Calculated properties

Compound  Space group  System  Method  Result
rhombohedral La8As3P3N  R-3m, rhombohedral  neutral lanthanum monovacancy (V(La)) (5-fold site), 30-atom cell  GGA-PBEsol  N(E) within ~0.4 eV of E_F 0.441 states/eV per atom
HfZrVTe6  Cm  -  v2-sregTM  N(E) within ~0.4 eV of E_F 0.451 states/eV per atom; spin polarisation in the vicinity of the Fermi level 48.36 %; largest on-site spin moment 1.631 μ_B
orthorhombic Fe3PtPd2  Pmmm, orthorhombic  neutral antisite platinum on the iron sublattice (Pt(Fe)) (next to 4 Fe and 8 Pd), 36-atom cell  SOGGA  N(E) within ~0.4 eV of E_F 0.807 states/eV per atom; spin polarisation in the vicinity of the Fermi level -54.54 %; total magnetic moment per cell 57.88 μ_B; largest on-site spin moment 3.074 μ_B
tetragonal Pu2SeS  P4/mmm, tetragonal  -  rMS-RPBEl  N(E) within ~0.4 eV of E_F 2.829 states/eV per atom; spin polarisation in the vicinity of the Fermi level 92.57 %; largest on-site spin moment 5.493 μ_B; mixing enthalpy with respect to Fm-3m PuSe and Fm-3m PuS 24.79 meV/atom
cubic RuFeCoGa  F-43m, cubic  aluminum atom occupying a cobalt lattice site (Al(Co)), 1 in 8  BEEF-vdW  N(E) within ~0.4 eV of E_F 0.564 states/eV per atom; spin polarisation in the vicinity of the Fermi level 2.04 %; total magnetic moment per cell 34.4 μ_B; largest on-site spin moment 2.863 μ_B
monoclinic Zr2Ta4C5Si  Pm, monoclinic  neutral nitrogen at an interstitial site (N(i)), 24-atom cell  HSE  N(E) within ~0.4 eV of E_F 0.254 states/eV per atom
monoclinic Sr2InAs2  Cc, monoclinic  neutral hydrogen at an interstitial site (H(i)), 30-atom cell  r²SCAN  N(E) within ~0.4 eV of E_F 0.163 states/eV per atom
Cu3Au-type MnNi3  -  lutetium atom occupying a manganese lattice site (Lu(Mn)), 1 in 8  GGA-PBEsol  N(E) within ~0.4 eV of E_F 1.119 states/eV per atom; spin polarisation in the vicinity of the Fermi level 14.21 %; total magnetic moment per cell 32.29 μ_B; largest on-site spin moment 3.124 μ_B
orthorhombic Sr6Ga9Al13Zn2  C222, orthorhombic  far pair  optPBE-vdW  N(E) within ~0.4 eV of E_F 0.256 states/eV per atom
orthorhombic V12CuGe3  Pmmm, orthorhombic  neutral vanadium monovacancy (v(V)) (site 3 of 5), 32-atom cell  HSE  N(E) within ~0.4 eV of E_F 0.787 states/eV per atom
cubic Y6In2O  Fm-3m, cubic  -  HSE  N(E) within ~0.4 eV of E_F 0.755 states/eV per atom
tetragonal Pd8Al  I4/mmm, tetragonal  -  GGA-PBEsol  N(E) within ~0.4 eV of E_F 1.023 states/eV per atom
monoclinic CaIrNi  C2/m, monoclinic  neutral calcium monovacancy (V(Ca)), 36-atom cell  r²SCAN+SOC  N(E) within ~0.4 eV of E_F 0.767 states/eV per atom
cubic Cu3SbSe4  P-43m, cubic  bismuth atom occupying a selenium lattice site (Bi(Se)), 1 in 16  GGA-PBEsol  N(E) within ~0.4 eV of E_F 0.442 states/eV per atom
tetragonal HfTi2Si2  P4/mbm, tetragonal  neutral carbon at an interstitial site (C(i)), 30-atom cell  HISS  N(E) within ~0.4 eV of E_F 0.428 states/eV per atom
monoclinic V5Se3S  Cm, monoclinic  -  GGA-PBEsol  N(E) within ~0.4 eV of E_F 0.690 states/eV per atom; mixing enthalpy with respect to I4/m V5Se4 and I4/m V5S4 3.536 meV/atom